First-principles data

CuPt-ordered InGaP₂, (112̄0) facet, 8.1 Å thick film
functional: DFT-LDA
ionization potential: 5.5 eV